Computed values

formula, space group, case, theory, remark, energy of formation [eV]
Ta2NbMo3, P4/mmm, "neutral antisite Mo on the Nb sublattice, vs. pure elements, 24 atoms/cell", PET-OMAD-S (machine-learned potential), -, 0.04
Mn4FeGe3, P-31m, "neutral Ge vacancy, 32-atom cell, from the pure elements", MS1, doubtful: it includes the strain energy of another functional's geometry, 2.18
Hf3ZrN, Pm-3m, "neutral Hf vacancy, vs. pure elements, 35 atoms/cell", r2SCAN, -, 3.78
TlCuF3, I4/mcm, "neutral Tl vacancy, vs. pure elements, 30 atoms/cell", HSE06, doubtful: it includes the strain energy of another functional's geometry, 2.37